Calculated properties

Ir2Ru6Cr (C2/m)
functional: r²SCAN
magnetic moment: 0.00 μB per atom

NpF3 (P6_3/mmc)
functional: r2SCAN+U
mean Bader atomic volume of neptunium: 17.3 Å³
mean Bader atomic volume of fluorine: 12.2 Å³

PaY3Li3S8 (R-3m)
functional: r²SCAN
effective mass of electrons: 0.74 m₀

Ra4RbF10 (I4/mmm)
functional: r²SCAN
Ra-6d N(E_F) per eV per Ra atom: 0.031
F-2p N(E_F) per eV per F atom: 1.32